Within DD-RSH-CAM, a substitutional Be impurity at the Si site (BeSi) in silicon carbodiimide nitride (space group Aea2, #41) is found to have a (0/+) thermodynamic transition level above the valence band edge of 1.43 eV, a (0/+) thermodynamic transition level below the conduction band edge of 6.03 eV, a (-/0) thermodynamic transition level above the valence band edge of 1.99 eV, a (-/0) thermodynamic transition level below the conduction band edge of 5.47 eV, a (2-/-) thermodynamic transition level above the valence band edge of 2.73 eV and a (2-/-) thermodynamic transition level below the conduction band edge of 4.73 eV.
A Ga atom (bonded to 4 O; 2.94 Å from the defect) at interstitial H (charge -1; as H on metal; nearest metals Ga at 1.6 Å, Ga at 2.0 Å, Ga at 2.7 Å, Ga at 2.9 Å and Ga at 2.9 Å) in amorphous Ga2O3 was studied in HSE06 on r2SCAN geometries (remark: such values missed their lab check; a learned potential made the glass; usually not the lowest form at this charge), where its ⁷¹Ga quadrupolar coupling constant C_Q equals -11.8 MHz.
the reaction Si2H6* → 2 SiH3* on Si-terminated MnP-type RhSi(011) (axes b < a < c) precovered with 8.8 Cl per nm² (1.58 nm² cell) was studied in optB88-vdW//rev-vdW-DF2 (remark: not checked against measurements; an adsorbed state may be short-lived), where its surface reaction energy ΔE, each adsorbate in its own cell equals -1.13 eV.
neutral hydrolysis of the Si–O bond in SiF3-OPO(OH)2 (a cluster model of phosphosilicate glass) in aqueous solution (in neat water with 3 additional explicit waters, associative route) was studied in ωB97M-V/SMD//B3LYP-D4 (remark: this method missed its lab check), where its Gibbs free energy barrier at 25 °C (largest rise from the reactants or any preceding minimum) equals 20.9 kJ/mol and its log10 of the Eyring rate constant per bond (s⁻¹) in pure water at 25 °C equals 9.1.
Within r2SCAN, the Zn–Li complex (ZnGa–LiGa) in α-gallium nitride (net magnetization 1 μB (q = 0), 2 μB (q = -1), metastable geometry for q = 0) (remark: may be a broken-symmetry spin state; this method missed its lab check) is found to have a (-/0) thermodynamic transition level above the valence band edge of 0.15 eV and a (-/0) thermodynamic transition level below the conduction band edge of 2.21 eV.
Within DD-r2SCAN, the Na–Au complex (Na_i–Au_Si) in diamond cubic silicon (space group Fd-3m, #227) (most stable configuration of each charge state) is found to have a min eig(Pij), elastic dipole tensor, q = -1, EF − E_VBM = 0 (positive for expansion) of 5.1 eV, a P2 (principal elastic dipole components ordered P1 ≤ P2 ≤ P3, positive = expansive), q = -1, EF = E_VBM of 12.8 eV and a largest eigenvalue of the defect force-dipole tensor at charge -1, with the Fermi level at the valence band edge (positive when the defect expands the lattice) of 13.9 eV.
The reaction O-Ge(OMe)3* + Sb(SiMe3)3 → O-Ge(OMe)2(Sb(SiMe3)2)* + SiMe3(OMe) (ligand swap with a co-reactant; following O-H* + Ge(OMe)4 → O-Ge(OMe)3* + MeOH; the grafted Ge is bonded to one O of the surface) on hydroxylated α-cristobalite SiO2(101) with 4.9 single silanols per nm² (A = 1.63 nm² per surface cell) was studied in ωB97M-V//r2SCAN+rVV10 (remark: not checked against measurements), where its energy barrier measured from the adsorbed state equals 0.86 eV, its TS energy vs. separated reactants equals 0.03 eV, its reverse barrier from the adsorbed products equals 1.90 eV and its overall kinetic barrier for reaction and desorption (largest cumulative climb between any state and a later one) equals 0.86 eV.
Within LC-ωPBE-D3(BJ)/SMD//B3LYP-D4, the cleavage of the Si–N bond of the silicon nitride cluster model SiF3-NHSiH3 by HF in aqueous solution (1 extra explicit H2O, 1 M etchant, associative mechanism) (remark: this method missed its lab check) is found to have a G(reactant complex) − G(separated reactants) at 25 °C of 25.8 kJ/mol, a first transition-state free energy with respect to infinitely separated reactants (silicon–fluorine bond formation and hydrogen transfer, 25 °C) of 34.0 kJ/mol, a G(first intermediate, adduct) − G(separated reactants) at 25 °C of 28.6 kJ/mol, a G(TS2) − G(separated reactants) for H transfer at 25 °C of 50.8 kJ/mol, a ΔG(IM2) relative to isolated reactants (adduct, T = 25 °C) of -28.2 kJ/mol and a relative Gibbs energy of the third transition state (Si-O bond formation, 25 °C, separated reactants = 0) of -16.7 kJ/mol.
Within r2SCAN, polar orthorhombic ZrO2 (space group 29) with cation-site Er at 6.25% and compensating O vacancies on 1.56% of the O sublattice ((001) layer under equibiaxial strain of 0%, one Zr30Er2O63 special quasi-random cell, domain-wall-free polarization reversal through the tetragonal phase) (remark: not checked against measurements) is found to have a polarization reversal barrier of 31.5 meV per formula unit, an energy of the polarization-reversed state with respect to the starting state, for a fixed dopant arrangement of 12.4 meV per formula unit and a Ps = ΔP/2 along the c axis of 46.5 μC cm⁻².
Within harmonic transition-state theory on rev-vdW-DF2, the elementary step Rh(C2H4)(acac)* → Rh(C2H4)* + acac* over the Rh(100) slab (acac: acetylacetonate) (remark: this method missed its lab check on barriers) is found to have a base-10 logarithm of the forward reaction rate constant in s⁻¹ at 200 °C of 8.1, a base-10 logarithm of the forward reaction rate constant in s⁻¹ at 300 °C of 9.0, a base-10 logarithm of the forward reaction rate constant in s⁻¹ at 400 °C of 9.6 and a log10 of the backward rate constant in site⁻¹ s⁻¹ at 300 °C and unit coverages of 9.9.
Within r2SCAN, the O–C complex (ON–CN) in hexagonal boron nitride (at the measured lattice, charge 0, atom: O with 3 B at 1.45 to 1.54 Å, part of the defect) is found to have an O Bader charge q (ground state) of -1.63 e.
Within RPBE//rev-vdW-DF2, the reaction Ni(EtCp)2* + H* → Ni(EtCp)* + EtCpH* on Ni(111) (EtCpH: 1-ethylcyclopentadiene) (remark: this method puts whole depositions too far uphill) is found to have a surface reaction energy ΔE, each adsorbate in its own cell of -0.79 eV.
Within HISS, an O vacancy with added S near the interface of amorphous HfO2 on amorphous InGaZnO4 (0.0 Å into the amorphous HfO2 from interface 1) (remark: one site in one model; the glass itself may hold the carrier; includes a wider rearrangement of the stack; the same calculation in HSE06 missed its lab check) is found to have a (+4/+2) charge transition level above the VBM of amorphous InGaZnO4 of 2.90 eV.
The N–Li complex (NO–LiMg) in rock-salt magnesium oxide (charge +3, Cs symmetry, local vibrational mode: the 2nd highest of 3, an asymmetric O-N-O stretch) was studied in r2SCAN (remark: its lab check passed, but had no case like this), where its Δω_harm (¹⁴N → ¹⁵N at the defect N) equals -15.3 cm^-1 and its harmonic frequency shift on replacing the defect's ⁷Li with ⁶Li equals 1.7 cm^-1.
Within DD-PBE0 + transition-state theory with r2SCAN prefactors, an O vacancy binding two H atoms in amorphous In-Ga-O (In:Ga = 1:5) (mean of the values at the individual sites) (remark: a learned potential made the glass; not checked against measurements) is found to have a log10 of the per-second rate, lowest barrier, for 2 M–H → M–H + hydroxyl at charge 0 and 100 °C of -1.7, a log10 of the per-second rate, lowest barrier, for 2 M–H → M–H + hydroxyl at charge 0 and 250 °C of 2.5 and a log10 of the per-second rate, lowest barrier, for 2 M–H → M–H + hydroxyl at charge 0 and 400 °C of 4.9.
Within HSE06 on r2SCAN geometries, SiGe (F-43m) at a substitutional O doping level of 7.3×10²⁰ cm⁻³ (Si-site dopant fraction x = 3.12%) (non-SOC calculation, atomically ordered alloy, regular array of charge-neutral dopants, local symmetry 3m, undoped lattice constants from r2SCAN) (remark: not checked against measurements; another form is close in energy, and other methods may prefer it; other states lie between the host-like edges) is found to have a calculated doping-induced band gap change between the host-like band edges of 0.211 eV and a calculated HOMO–LUMO gap of the doped supercell over the sampled k-points of 0.487 eV.
Within LAK on r2SCAN geometries, an O atom (bonded to 4 In; 3.04 Å from the defect) at an O vacancy (charge +2; the missing O was bonded to 4 In; nearest metals In at 2.1 Å, In at 2.3 Å, In at 2.5 Å, In at 2.6 Å and In at 3.3 Å) in amorphous In-Zn oxide (In:Zn = 2:1) (remark: such values missed their lab check; a learned potential made the glass) is found to have an oxygen-17 quadrupolar coupling C_Q of 2.18 MHz.
Within r2SCAN with semicore states, an O atom (bonded to 4 In at 2.09 to 2.25 Å) (the lower in coupling of 2 such) in amorphous oxide of In and Ga in the atomic ratio 3:1 (quenched structure 8, no defects) (remark: such values missed their lab check; a learned potential made the glass) is found to have an oxygen-17 quadrupolar coupling C_Q of -1.67 MHz.
Within HSE06 on r2SCAN geometries, a Zn atom (bonded to 5 O; to 6 O without the defect; 2.36 Å from the defect) at an O vacancy holding one H (charge +1; as H on metal; the missing O was bonded to 4 Zn; nearest metals Zn at 1.8 Å, Zn at 1.8 Å, Zn at 2.0 Å, Zn at 2.4 Å and Zn at 3.1 Å) in amorphous In-Zn oxide (In:Zn = 1:2) (remark: such values missed their lab check; a learned potential made the glass) is found to have a ⁶⁷Zn NQCC (C_Q) of -24.6 MHz.
Within DD-r2SCAN, an Al-vacancy complex (VC–AlC) in carbon (space group Fd-3m, #227) (total magnetic moment 1 μB for q = 0 and 2 μB for q = -1) (remark: such values missed their lab check) is found to have a vertical emission energy for radiative electron capture at charge state 0 of 3.96 eV, a Franck-Condon photoionization energy for electron release from charge -1 of 4.37 eV, a vertical photoluminescence energy for hole capture at charge -1 of 1.22 eV and a vertical valence-band-to-defect transition energy, initial charge 0 of 1.62 eV.
One impact of a neutral 25 eV Br atom on clean β-Si3N4 (0001) surface after reconstruction (normal incidence, impact line 1.78 Å from a N atom 0.8 Å below the top and 0.46 Å from a Si atom 1.9 Å below the top, slab at 0 K) was studied in RPBE on r2SCAN geometries (remark: not checked against measurements; a longer run might end differently; one trajectory, not a mean), where its irreversible energy change: relaxed slab with the Br and all ejecta at rest, over the untouched slab and the free projectile equals -1.57 eV.
A C atom (bonded to H and 2 C, and to Ge of the surface) of intact adsorbed pyrrole on bare Ge(100), with buckled dimers (p(2×2)) (coverage 0.78 per nm²) was studied in PBEsol ΔSCF on r2SCAN+rVV10 geometries (remark: not checked against measurements), where its core-level C 1s binding-energy shift (relative to C bonded to H and 2 C in gaseous pyrrole) equals -0.16 eV.
Within HSE06 on r2SCAN geometries, a Ga atom (bonded to 5 O; 3.59 Å from the defect) at interstitial H (charge +1; as a hydroxyl; nearest metals Ga at 2.3 Å, Ga at 2.6 Å, In at 2.8 Å, Zn at 2.9 Å and In at 3.0 Å) in InGaZnO4 quenched into the amorphous state at 3 K ps⁻¹ (remark: such values missed their lab check; a learned potential made the glass; includes a lasting rearrangement of the glass) is found to have a ⁷¹Ga quadrupolar coupling constant C_Q of -2.4 MHz.
aqueous-phase Al–O bond scission by HF + H3O⁺ in the Al2O3 model cluster Al(OH)F(H2O)-OAl(OH)2(H2O) (3 additional explicit water molecules, 1 M preassociated etchant, incoming ligand binds to the metal first) was studied in ωB97M-V/SMD//B3LYP-D4 (remark: this method missed its lab check; includes the metal's uptake of water; the metal may hold too few waters; forms with a further bridge, which can be much lower, were left out), where its Gibbs free energy change at 25 °C from the separated reactants to transition state 1 (Al-F bond-forming step) equals -61.1 kJ/mol, its Gibbs energy with respect to the infinitely separated reactants of the intermediate with the bond intact and a new group other than water coordinated to the metal at 25 °C equals -108.9 kJ/mol, its ΔG_TS2 relative to the free reactants (Al-O breaking, T = 25 °C) equals -71.6 kJ/mol and its relative Gibbs energy of the post-reaction complex (25 °C, separated reactants as zero) equals -94.0 kJ/mol.
a shorted capacitor of wurtzite Al0.67Sc0.33N (0001) between Mo(110) electrodes (8 cation planes thick, ordered alloy with zigzag chains of the rarer cation, bcc Mo strained to fit the film, abrupt single-domain model, with 1/3 N removed for each outermost cation at its top interface, polarized away from the top interface, planes counted from the interface that the polarization points away from) was studied in r2SCAN+rVV10 (remark: not checked against measurements), where its DOS at the Fermi level in cation layer 1 equals 0.067 per eV per cation, its DOS at the Fermi level in cation layer 2 equals 0.0070 per eV per cation, its DOS at the Fermi level in cation layer 3 equals 0.00098 per eV per cation, its DOS at the Fermi level in cation layer 4 equals 0.00016 per eV per cation, its DOS at the Fermi level in cation layer 5 equals 0.00025 per eV per cation and its DOS at the Fermi level in cation layer 6 equals 0.0013 per eV per cation.
A substitutional Ca impurity at the Al site (CaAl) in sapphire (alumina) (charge +1, spin 1, about C1 symmetry, nucleus: Al with 6 O at 1.80 to 2.12 Å, 2.12 Å from the atom with the most spin) was studied in r2SCAN on HSE06 geometries, where its ²⁷Al CQ equals -6.66 MHz and its net spin within the atom's Voronoi cell equals -0.005 electrons.
perovskite KTaO3 with 2 Nb for Ta in 8 formula units (one quasi-random cell, stress-free, space group Cm, pseudocubic axes a ≤ b ≤ c) was studied in PBEsol on r2SCAN+rVV10 geometries (remark: not checked against measurements), where its mean Ta Born charge Z* parallel to a equals 8.81 e, its avg. Ta Born effective charge (BEC, bb component) equals 8.81 e, its average Born effective charge of Ta along the c axis equals 8.65 e, its mean O Born charge Z* parallel to a equals -3.30 e, its avg. O Born effective charge (BEC, bb component) equals -3.30 e and its average Born effective charge of O along the c axis equals -3.24 e.
S occupying Mo sites at the coincidence-lattice interface of tetragonal MoSi2(110) against N-terminated TaN(0001) (WC structure) (1 solute per 0.71 nm², 4:9 surface unit cell match, twist angle 0.1°, TaN strain 2.8% and 2.5%) was studied in PBEsol (remark: not checked against measurements; an idealized interface, with no sites tried inside the TaN), where its ΔE_seg for the lowest-energy segregation site, bulk MoSi2 substitutional reference (negative = attractive) equals -4.18 eV.
substitutional S on the Al sublattice at the NiAl(110)/N-terminated wurtzite AlN(000-1) coincidence interface (solute on the most open Al site, one per 0.93 nm², 8:11 cell match, 12.4° rotation, AlN strain 3.7% and -2.7%) was studied in r2SCAN (remark: not checked against measurements; an idealized interface, with no sites tried inside the AlN), where its segregation energy E_seg (zero: solute substituting in bulk NiAl, negative: bound) equals -1.67 eV.
Within ωB97M-V without VV10//ωB97X-D3(BJ), gaseous BMe3(OMe2) (name: (dimethyl ether)trimethylboron) (remark: not checked against measurements) is found to have an orientationally averaged static electronic polarizability of 13.0 Å3.
(100) cleavage of barium fluoride (space group Fm-3m, #225) (fluorite structure, stepped cleavage in a 4.38 Å × 8.76 Å in-plane supercell) was studied in r2SCAN (remark: not checked against measurements), where its Griffith work of fracture after relaxation (both fracture surfaces together, lowest-energy structure identified by r2SCAN) equals 1.373 J m⁻².
O vacancy in the vicinity of the a-SiO2/a-HfO2 interface (d_int = 2.0 Å (in a-HfO2, from interface #1)) was studied in TASK (remark: one site in one model; a metastable level in HSE06; the defect moves or rebonds away from this site; a nearby site is lower; a lower state of another sort isn't counted; a lower structure may be missing; the same calculation in HSE06 missed its lab check), where its (+2/+1) charge transition level above the VBM of amorphous HfO2 equals 3.88 eV.